Calculations on SnAg2MgTe4 in I-4 ([100] axis strained uniaxially by -1.2%) with GGA-PBEsol yield a lowest optical-branch frequency at the BZ center (negative for an imaginary mode) of 27.77 1/cm.